La5Se4S (space group I4/mmm) by PET-OMAD-S (machine-learned potential) -> shear modulus (VRH average) 18.62 GPa, Young's modulus E in the Hill approximation 51.83 GPa, single-crystal elastic constant C11 104.6 GPa, single-crystal elastic constant C12 98.73 GPa, single-crystal elastic constant C13 32.22 GPa, single-crystal elastic constant C33 182.9 GPa
Au6GeBi2 (space group P-3m1) by PET-OMat-S (machine-learned potential) (remark: doubtful: it relaxed to a cell whose proportions differ from the given one's by over 8%) -> shear modulus (VRH average) 7.76 GPa, Young's modulus E in the Hill approximation 22.69 GPa, single-crystal elastic constant C11 124.7 GPa, single-crystal elastic constant C12 93.58 GPa, single-crystal elastic constant C13 86.07 GPa, single-crystal elastic constant C33 103.4 GPa
Ca4Bi3SbSe8F4 (space group I4mm) by SevenNet-l3i5+D3(BJ) (machine-learned potential) -> shear modulus (VRH average) 18.87 GPa, Young's modulus E in the Hill approximation 51.02 GPa, highest Γ-point phonon frequency of the simulation cell 327.1 cm^-1, mixing enthalpy with respect to P4/nmm CaBiSe2F and P4/nmm CaSbSe2F 1.185 meV/atom, ν (Hill average) 0.352, aggregate compressional wave velocity VP 3.765 km s⁻¹
Cs2NiBr5 (space group I4mm) by PET-OMat-S (machine-learned potential) -> shear modulus (VRH average) 4.05 GPa, Young's modulus E in the Hill approximation 10.47 GPa, single-crystal elastic constant C11 12.74 GPa, single-crystal elastic constant C12 5.24 GPa, single-crystal elastic constant C13 6.78 GPa, single-crystal elastic constant C33 12.35 GPa
CoCrP2 (space group Pmc2_1) by MACE-MPA-0 (machine-learned potential) -> shear modulus (VRH average) 94.30 GPa, Young's modulus E in the Hill approximation 237.2 GPa, ν (Hill average) 0.258, aggregate compressional wave velocity VP 6.912 km s⁻¹, polycrystalline transverse sound velocity 3.947 km s⁻¹, elastic Debye temperature θD 572.7 K
LaAg8Zn4 (space group I4/mmm) by MACE-MPA-0 (machine-learned potential) -> shear modulus (VRH average) 18.59 GPa, Young's modulus E in the Hill approximation 51.56 GPa, single-crystal elastic constant C11 124.5 GPa, single-crystal elastic constant C12 53.65 GPa, single-crystal elastic constant C13 51.10 GPa, single-crystal elastic constant C33 122.3 GPa
Zr3Au3Cu2 (space group P-62m) by SevenNet-l3i5 (machine-learned potential) (remark: doubtful: it relaxed to a cell whose proportions differ from the given one's by over 8%) -> shear modulus (VRH average) 33.75 GPa, Young's modulus E in the Hill approximation 92.49 GPa, single-crystal elastic constant C11 165.9 GPa, single-crystal elastic constant C12 104.0 GPa, single-crystal elastic constant C13 100.8 GPa, single-crystal elastic constant C33 135.6 GPa
Rb2KCu3P2 (space group R-3m) by HSE06 hybrid DFT -> shear modulus (VRH average) 8.33 GPa, Young's modulus E in the Hill approximation 22.59 GPa, single-crystal elastic constant C11 41.20 GPa, single-crystal elastic constant C12 13.01 GPa, single-crystal elastic constant C13 20.16 GPa, single-crystal elastic constant C33 48.30 GPa
Cu2AlGaBr8 (space group C2) by PET-OMat-S (machine-learned potential) -> shear modulus (VRH average) 5.18 GPa, Young's modulus E in the Hill approximation 12.12 GPa, highest Γ-point phonon frequency of the simulation cell 378.6 cm^-1, mixing enthalpy with respect to I-4 CuGaBr4 and I-4 CuAlBr4 0.033 meV/atom, ν (Hill average) 0.170, aggregate compressional wave velocity VP 1.881 km s⁻¹
CoCu5 (space group Pm) by PET-OMat-S (machine-learned potential) -> shear modulus (VRH average) 54.62 GPa, Young's modulus E in the Hill approximation 146.1 GPa, ν (Hill average) 0.337, aggregate compressional wave velocity VP 4.987 km s⁻¹, polycrystalline transverse sound velocity 2.471 km s⁻¹, elastic Debye temperature θD 364.2 K
Ga2AlN2P (space group Imm2) by PET-MAD-S 1.6 (machine-learned potential) -> shear modulus (VRH average) 81.83 GPa, Young's modulus E in the Hill approximation 205.8 GPa, ν (Hill average) 0.257, Vickers hardness HV from an empirical formula 12.36 GPa, aggregate compressional wave velocity VP 7.411 km s⁻¹, polycrystalline transverse sound velocity 4.236 km s⁻¹
Mg4Au5Al (space group P4/mmm) by MACE-MPA-0 (machine-learned potential) -> shear modulus (VRH average) 25.17 GPa, Young's modulus E in the Hill approximation 68.42 GPa, single-crystal elastic constant C11 97.34 GPa, single-crystal elastic constant C12 73.56 GPa, single-crystal elastic constant C13 73.08 GPa, single-crystal elastic constant C33 94.81 GPa
CaAl2Te4 (space group I422) by PET-MAD-S 1.6 (machine-learned potential) -> shear modulus (VRH average) 12.89 GPa, Young's modulus E in the Hill approximation 33.65 GPa, single-crystal elastic constant C11 34.14 GPa, single-crystal elastic constant C12 28.42 GPa, single-crystal elastic constant C13 15.95 GPa, single-crystal elastic constant C33 76.31 GPa
WCoGe (space group Pnma) by MACE-MPA-0 (machine-learned potential) -> shear modulus (VRH average) 72.41 GPa, Young's modulus E in the Hill approximation 197.3 GPa, highest Γ-point phonon frequency of the simulation cell 283.5 cm^-1, ν (Hill average) 0.362, aggregate compressional wave velocity VP 5.047 km s⁻¹, polycrystalline transverse sound velocity 2.346 km s⁻¹
BaAl2Ti2O8 (space group P-3) by rigid-ion Morse (force field) -> shear modulus (VRH average) 30.72 GPa, Young's modulus E in the Hill approximation 79.76 GPa, single-crystal elastic constant C11 126.4 GPa, single-crystal elastic constant C12 56.90 GPa, single-crystal elastic constant C13 35.77 GPa, single-crystal elastic constant C33 95.01 GPa
TiNb2Mo3 (space group P4/mmm) by PET-OMat-S (machine-learned potential) -> shear modulus (VRH average) 25.04 GPa, Young's modulus E in the Hill approximation 71.97 GPa, single-crystal elastic constant C11 282.7 GPa, single-crystal elastic constant C12 144.7 GPa, single-crystal elastic constant C13 145.6 GPa, single-crystal elastic constant C33 277.0 GPa